We ran PW91 on hexagonal close-packed Zn and found that its average DOS within approximately ±0.4 eV of the Fermi level is 0.245 states/eV per atom.
When CoPtCu [P3m1] is calculated with PBE, the average DOS within approximately ±0.4 eV of the Fermi level is 0.953 states/eV per atom, the spin polarization near E<sub>F</sub> is -62.49 % and the maximum spin magnetic moment on a single atom is 1.743 Bohr magnetons.